Simulation summary

With SevenNet-l3i5 (machine-learned potential), we obtain for NiBiTe (P3m1) an elastic modulus C44 of 6.99 GPa, a Voigt-Reuss-Hill Poisson ratio ν_VRH of 0.383, a longitudinal sound speed in the polycrystalline material of 2.499 km/s, a v_t (polycrystal) of 1.088 km/s and a Debye temperature derived from elastic moduli of 126.0 K.
Calculations on Sc₄AgZn intermetallic (P4/mmm) with PET-OMat-S (machine-learned potential) yield an elastic modulus C44 of 47.68 GPa, a Voigt-Reuss-Hill Poisson ratio ν_VRH of 0.289, a longitudinal sound speed in the polycrystalline material of 4.832 km/s, a v_t (polycrystal) of 2.630 km/s and a Debye temperature derived from elastic moduli of 313.9 K.
Calculations on Y₂Co₃Ge (yttrium cobalt germanide) (P6₃/mmc) with PET-OMat-S (machine-learned potential) yield an elastic modulus C44 of 35.83 GPa, a Voigt-Reuss-Hill Poisson ratio ν_VRH of 0.320, a longitudinal sound speed in the polycrystalline material of 4.877 km/s, a v_t (polycrystal) of 2.508 km/s and a Debye temperature derived from elastic moduli of 332.9 K.
With PET-OMat-S (machine-learned potential), we obtain for Co₃PtNi₂ intermetallic (I4₁/amd) an elastic modulus C44 of 135.3 GPa, a Voigt-Reuss-Hill Poisson ratio ν_VRH of 0.265, a longitudinal sound speed in the polycrystalline material of 5.038 km/s, a v_t (polycrystal) of 2.848 km/s and a Debye temperature derived from elastic moduli of 415.3 K.
Calculations on CoNiZn₂ intermetallic (Fm3̄m) with GGA-PBEsol yield an elastic modulus C44 of 133.5 GPa, a Voigt-Reuss-Hill Poisson ratio ν_VRH of 0.317, a longitudinal sound speed in the polycrystalline material of 5.575 km/s, a v_t (polycrystal) of 2.887 km/s and a Debye temperature derived from elastic moduli of 427.8 K.
With GGA-PBEsol, we obtain for Rb₅AgO₂S (P4/mmm) an elastic modulus C44 of 5.86 GPa, a Voigt-Reuss-Hill Poisson ratio ν_VRH of 0.321, a longitudinal sound speed in the polycrystalline material of 3.231 km/s, a v_t (polycrystal) of 1.660 km/s and a Debye temperature derived from elastic moduli of 176.1 K.
With GGA-PBEsol, we obtain for NbAu2 (I4/mmm) an elastic modulus C44 of 80.56 GPa, a Voigt-Reuss-Hill Poisson ratio ν_VRH of 0.370, a longitudinal sound speed in the polycrystalline material of 4.035 km/s, a v_t (polycrystal) of 1.830 km/s and a Debye temperature derived from elastic moduli of 239.2 K.
Calculations on Ca₂Mg₃Ag intermetallic (P6₃/mmc) with PET-OMat-S (machine-learned potential) yield an elastic modulus C44 of 19.60 GPa, a Voigt-Reuss-Hill Poisson ratio ν_VRH of 0.261, a longitudinal sound speed in the polycrystalline material of 4.619 km/s, a v_t (polycrystal) of 2.628 km/s and a Debye temperature derived from elastic moduli of 293.1 K.
With EAM (force field), we obtain for Zr₃Ti₂Ag intermetallic (P4/mmm) an elastic modulus C44 of 57.84 GPa, a Voigt-Reuss-Hill Poisson ratio ν_VRH of 0.369, a longitudinal sound speed in the polycrystalline material of 4.756 km/s, a v_t (polycrystal) of 2.164 km/s and a Debye temperature derived from elastic moduli of 266.1 K.
Calculations on RuPtNi2 (I-4m2) with MACE-MPA-0 (machine-learned potential) yield an elastic modulus C44 of 137.2 GPa, a Voigt-Reuss-Hill Poisson ratio ν_VRH of 0.313, a longitudinal sound speed in the polycrystalline material of 5.507 km/s, a v_t (polycrystal) of 2.871 km/s and a Debye temperature derived from elastic moduli of 406.6 K.
Calculations on CsZnInCl6 (P312) with PET-OMat-S (machine-learned potential) yield an elastic modulus C44 of 5.46 GPa, a Voigt-Reuss-Hill Poisson ratio ν_VRH of 0.324, a longitudinal sound speed in the polycrystalline material of 2.902 km/s, a v_t (polycrystal) of 1.482 km/s and a Debye temperature derived from elastic moduli of 154.0 K.
With MACE-MPA-0 (machine-learned potential), we obtain for InAu2Sb (P-6m2) an elastic modulus C44 of 18.04 GPa, a Voigt-Reuss-Hill Poisson ratio ν_VRH of 0.413, a longitudinal sound speed in the polycrystalline material of 2.928 km/s, a v_t (polycrystal) of 1.128 km/s and a Debye temperature derived from elastic moduli of 132.2 K.
Calculations on Pd₈Cu intermetallic (I4/mmm) with EAM (force field) yield an elastic modulus C44 of 74.12 GPa, a Voigt-Reuss-Hill Poisson ratio ν_VRH of 0.377, a longitudinal sound speed in the polycrystalline material of 4.692 km/s, a v_t (polycrystal) of 2.087 km/s and a Debye temperature derived from elastic moduli of 287.8 K.
Calculations on HfGaAl (P4/nmm) with PET-MAD-S 1.6 (machine-learned potential) yield an elastic modulus C44 of 37.15 GPa, a Voigt-Reuss-Hill Poisson ratio ν_VRH of 0.281, a longitudinal sound speed in the polycrystalline material of 4.702 km/s, a v_t (polycrystal) of 2.593 km/s and a Debye temperature derived from elastic moduli of 332.1 K.
With PET-OMat-S (machine-learned potential), we obtain for ZrMnPt₂ intermetallic (I4̄m2) an elastic modulus C44 of 86.04 GPa, a Voigt-Reuss-Hill Poisson ratio ν_VRH of 0.306, a longitudinal sound speed in the polycrystalline material of 4.144 km/s, a v_t (polycrystal) of 2.193 km/s and a Debye temperature derived from elastic moduli of 287.2 K.
Calculations on TaPO₅ (P4/nmm) with MACE-MPA-0 (machine-learned potential) yield an elastic modulus C44 of 51.60 GPa, a Voigt-Reuss-Hill Poisson ratio ν_VRH of 0.262, a longitudinal sound speed in the polycrystalline material of 6.135 km/s, a v_t (polycrystal) of 3.486 km/s and a Debye temperature derived from elastic moduli of 500.5 K.
Calculations on Nb6CN2 (P-31m) with PET-OMat-S (machine-learned potential) yield an elastic modulus C44 of 115.3 GPa, a Voigt-Reuss-Hill Poisson ratio ν_VRH of 0.317, a longitudinal sound speed in the polycrystalline material of 6.762 km/s, a v_t (polycrystal) of 3.500 km/s and a Debye temperature derived from elastic moduli of 484.4 K.
With PET-OMat-S (machine-learned potential), we obtain for LaPt4Pd (P6/mmm) an elastic modulus C44 of 68.99 GPa, a highest Γ-point phonon frequency of the simulation cell of 236.1 cm^-1, a Voigt-Reuss-Hill Poisson ratio ν_VRH of 0.309, a longitudinal sound speed in the polycrystalline material of 4.161 km/s, a v_t (polycrystal) of 2.187 km/s and a Debye temperature derived from elastic moduli of 273.4 K.
Calculations on K₂CdSnS₄ (potassium cadmium tin sulfide) (I4̄2m) with SevenNet-l3i5 (machine-learned potential) yield an elastic modulus C44 of 4.85 GPa, a Voigt-Reuss-Hill Poisson ratio ν_VRH of 0.305, a longitudinal sound speed in the polycrystalline material of 3.090 km/s, a v_t (polycrystal) of 1.635 km/s and a Debye temperature derived from elastic moduli of 181.8 K.
Calculations on SrSc4Ni5 (P4/mmm) with MACE-MPA-0 (machine-learned potential) yield an elastic modulus C44 of 23.45 GPa, a Voigt-Reuss-Hill Poisson ratio ν_VRH of 0.310, a longitudinal sound speed in the polycrystalline material of 4.758 km/s, a v_t (polycrystal) of 2.496 km/s and a Debye temperature derived from elastic moduli of 320.8 K.
With PET-OMAD-S (machine-learned potential), we obtain for MgGeN₂ (I4̄2d) an elastic modulus C44 of 130.1 GPa, a Voigt-Reuss-Hill Poisson ratio ν_VRH of 0.283, a longitudinal sound speed in the polycrystalline material of 7.585 km/s, a v_t (polycrystal) of 4.172 km/s and a Debye temperature derived from elastic moduli of 608.4 K.
With EAM (force field), we obtain for Fe3Co5Pd2 (P3m1) an elastic modulus C44 of 45.59 GPa and a Voigt-Reuss-Hill Poisson ratio ν_VRH of 0.360.
Calculations on YScZnIn intermetallic (F4̄3m) with GGA-PBEsol yield an elastic modulus C44 of 58.62 GPa, a Voigt-Reuss-Hill Poisson ratio ν_VRH of 0.290, a longitudinal sound speed in the polycrystalline material of 4.465 km/s, a v_t (polycrystal) of 2.429 km/s and a Debye temperature derived from elastic moduli of 288.3 K.
Calculations on SrHfIr2Al (I-4m2) with SevenNet-0 (machine-learned potential) yield an elastic modulus C44 of 29.44 GPa, a Voigt-Reuss-Hill Poisson ratio ν_VRH of 0.383, a longitudinal sound speed in the polycrystalline material of 3.776 km/s, a v_t (polycrystal) of 1.642 km/s and a Debye temperature derived from elastic moduli of 199.9 K.
With PET-OMat-S (machine-learned potential), we obtain for Y₄InSe₃ (yttrium indium selenide) (I4/mmm) an elastic modulus C44 of 20.63 GPa, a Voigt-Reuss-Hill Poisson ratio ν_VRH of 0.276, a longitudinal sound speed in the polycrystalline material of 4.390 km/s, a v_t (polycrystal) of 2.442 km/s and a Debye temperature derived from elastic moduli of 274.3 K.
With PET-OMat-S (machine-learned potential), we obtain for D019 WIr3 (P63/mmc) an elastic modulus C44 of 170.0 GPa, a Voigt-Reuss-Hill Poisson ratio ν_VRH of 0.258, a longitudinal sound speed in the polycrystalline material of 5.291 km/s, a v_t (polycrystal) of 3.022 km/s and a Debye temperature derived from elastic moduli of 408.1 K.
With PET-OMAD-S (machine-learned potential), we obtain for Pt3B2 (R-3c) an elastic modulus C44 of 125.0 GPa, a Voigt-Reuss-Hill Poisson ratio ν_VRH of 0.353, a longitudinal sound speed in the polycrystalline material of 4.697 km/s, a v_t (polycrystal) of 2.238 km/s and a Debye temperature derived from elastic moduli of 326.5 K.
Calculations on Hf₄C₂SiGe (P6̄m2) with MACE-MPA-0 (machine-learned potential) yield an elastic modulus C44 of 121.4 GPa, a Voigt-Reuss-Hill Poisson ratio ν_VRH of 0.261, a longitudinal sound speed in the polycrystalline material of 5.172 km/s, a v_t (polycrystal) of 2.941 km/s and a Debye temperature derived from elastic moduli of 388.0 K.
Calculations on Ni₃AuBi₈ intermetallic (R3̄) with MACE-MPA-0 (machine-learned potential) yield an elastic modulus C44 of 21.48 GPa, a Voigt-Reuss-Hill Poisson ratio ν_VRH of 0.353, a longitudinal sound speed in the polycrystalline material of 2.805 km/s, a v_t (polycrystal) of 1.339 km/s and a Debye temperature derived from elastic moduli of 152.8 K.
Calculations on ScGeSe (P4/nmm) with MACE-MPA-0 (machine-learned potential) yield an elastic modulus C44 of 38.42 GPa and a Voigt-Reuss-Hill Poisson ratio ν_VRH of 0.207.
Calculations on NiAuAgIn₂ intermetallic (P3m1) with MACE-MPA-0 (machine-learned potential) yield an elastic modulus C44 of 24.10 GPa, a Voigt-Reuss-Hill Poisson ratio ν_VRH of 0.377, a longitudinal sound speed in the polycrystalline material of 3.219 km/s, a v_t (polycrystal) of 1.430 km/s and a Debye temperature derived from elastic moduli of 177.6 K.
With MACE-MPA-0 (machine-learned potential), we obtain for YNi₂SiP (I4mm) an elastic modulus C44 of 84.20 GPa, a Voigt-Reuss-Hill Poisson ratio ν_VRH of 0.266, a longitudinal sound speed in the polycrystalline material of 6.129 km/s, a v_t (polycrystal) of 3.461 km/s and a Debye temperature derived from elastic moduli of 468.4 K.